{"formula": "ordered Ge₀.₇₅Si₀.₂₅", "sg": "Cm", "case": "neutral Ge monovacancy (site 8 of 9), 36-atom cell, Si-rich growth conditions", "xc": "r2SCAN+rVV10", "remark": "doubtful: it includes the strain energy of another functional's geometry", "defect formation enthalpy ΔHf [eV]": 3.3}
{"formula": "MgO₃Zn₂", "sg": "P3m1", "case": "neutral Mg-on-Zn antisite (site 1 of 2), +0.75% biaxial strain in the (0001) plane (cubic {111}), 24-atom supercell, referenced to the pure elements", "xc": "PET-OMat-S (machine-learned potential)", "defect formation enthalpy ΔHf [eV]": -2.4}
{"formula": "W3MoS8", "sg": "Pmm2", "case": "neutral S vacancy (site 1 of 4), 24-atom cell, from the pure elements", "xc": "DFT (r2SCAN)", "remark": "doubtful: it includes the strain energy of another functional's geometry", "defect formation enthalpy ΔHf [eV]": 3.1}
{"formula": "ordered Si₀.₅Ge₂.₅N₄", "sg": "Pm", "case": "neutral Ge monovacancy (site 2 of 5), vs. pure elements, 28 atoms/cell", "xc": "PET-OMat-S (machine-learned potential)", "defect formation enthalpy ΔHf [eV]": 8.9}
{"formula": "CoMo₂Ru", "sg": "P4/mmm", "case": "neutral Ru-on-Co antisite, vs. pure elements, 32 atoms/cell", "xc": "DFT-PBEsol", "defect formation enthalpy ΔHf [eV]": 0.1}
{"formula": "luzonite Al₀.₂₅Ga₀.₇₅As", "case": "neutral interstitial H, vs. pure elements, 64 atoms/cell", "xc": "DFT-PBEsol", "remark": "doubtful", "defect formation enthalpy ΔHf [eV]": 1.5}
{"formula": "HfZrSi2O8", "sg": "I-4m2", "case": "neutral Hf-on-Si antisite (site 2 of 2), 36-atom cell, from the pure elements", "xc": "DFT-PBEsol", "remark": "doubtful", "defect formation enthalpy ΔHf [eV]": 1.3}
{"formula": "C₃Ga₄", "sg": "R3̄m", "case": "neutral interstitial C, 28-atom cell, C-rich growth conditions", "xc": "AM05", "remark": "doubtful: it includes the strain energy of another functional's geometry", "defect formation enthalpy ΔHf [eV]": 4.0}
{"formula": "H₂KN", "sg": "P2₁/m", "case": "neutral interstitial N, vs. pure elements, 32 atoms/cell", "xc": "PET-OMat-S (machine-learned potential)", "defect formation enthalpy ΔHf [eV]": 1.6}
{"formula": "BaAg2TiS4", "sg": "I222", "case": "neutral Ti vacancy, 32-atom cell, from the pure elements", "xc": "DFT (r2SCAN)", "defect formation enthalpy ΔHf [eV]": 7.2}
{"formula": "A15 AuZr₃", "case": "neutral interstitial C, 32-atom cell, Zr-rich growth conditions", "xc": "DFT-PBE", "defect formation enthalpy ΔHf [eV]": 1.2}
{"formula": "As₂Ga₂InN", "sg": "P3m1", "case": "neutral As monovacancy (next to 4 Ga), vs. pure elements, 24 atoms/cell", "xc": "DFT-PBEsol", "defect formation enthalpy ΔHf [eV]": 2.5}
{"formula": "ordered MoS₀.₇₅Te₁.₂₅", "sg": "Cm", "case": "neutral interstitial Te, vs. pure elements, 24 atoms/cell", "xc": "optB88-vdW", "remark": "doubtful: it includes the strain energy of another functional's geometry", "defect formation enthalpy ΔHf [eV]": 2.9}
{"formula": "C₃PbSi₃Sn", "case": "neutral C monovacancy (site 1 of 3) in a sheet, vs. pure elements, 32 atoms/cell", "xc": "PBE+D3", "remark": "doubtful: it includes the strain energy of another functional's geometry", "defect formation enthalpy ΔHf [eV]": 2.5}
{"formula": "Hf₂MoN₆Zr₃", "sg": "Pm", "case": "neutral interstitial O, vs. pure elements, 24 atoms/cell", "xc": "DFT-PBE", "remark": "doubtful: it includes the strain energy of another functional's geometry", "defect formation enthalpy ΔHf [eV]": -0.1}
{"formula": "Al₄Ga₃P₇", "sg": "R3m", "case": "neutral Ga-on-Al antisite (site 2 of 4), vs. pure elements, 42 atoms/cell", "xc": "PET-OMAD-S (machine-learned potential)", "defect formation enthalpy ΔHf [eV]": 0.3}
{"formula": "ordered Al₀.₇₅In₀.₂₅N", "sg": "P4̄3m", "case": "neutral Al-on-In antisite, vs. pure elements, 32 atoms/cell", "xc": "DFT-PBE", "defect formation enthalpy ΔHf [eV]": -3.3}
{"formula": "Al3Sn", "sg": "I4/mmm", "case": "neutral Al vacancy (site 2 of 2), 32-atom cell, Al-rich", "xc": "DFT (r2SCAN)", "defect formation enthalpy ΔHf [eV]": -0.1}
{"formula": "CuPt-ordered In₀.₅Ga₀.₅Sb", "case": "neutral Ga monovacancy, vs. pure elements, 28 atoms/cell", "xc": "WC", "remark": "doubtful: it includes the strain energy of another functional's geometry", "defect formation enthalpy ΔHf [eV]": 1.9}
{"formula": "NiAsP", "sg": "Pca21", "case": "neutral Ni vacancy, 24-atom cell, from the pure elements", "xc": "DFT (r2SCAN)", "remark": "doubtful: it includes the strain energy of another functional's geometry", "defect formation enthalpy ΔHf [eV]": 4.0}
{"formula": "ordered GaTe₀.₂₅Se₀.₇₅", "sg": "P3m1", "case": "neutral Ga-on-Se antisite (site 2 of 3), vs. pure elements, 32 atoms/cell", "xc": "PBE+D3(BJ)", "defect formation enthalpy ΔHf [eV]": 2.7}
{"formula": "TaMnAl10", "sg": "P312", "case": "neutral Al vacancy (site 2 of 5), 36-atom cell, from the pure elements", "xc": "SevenNet-0 (machine-learned potential)", "defect formation enthalpy ΔHf [eV]": 0.9}
{"formula": "AgAu₃CuSn₃", "sg": "Pm", "case": "neutral Au monovacancy (site 2 of 3), vs. pure elements, 32 atoms/cell", "xc": "DFT-PBE", "defect formation enthalpy ΔHf [eV]": 0.5}
{"formula": "Al₂CoRu", "sg": "P4/mmm", "case": "neutral Al-on-Co antisite, vs. pure elements, 32 atoms/cell", "xc": "SevenNet-l3i5 (machine-learned potential)", "defect formation enthalpy ΔHf [eV]": 0.9}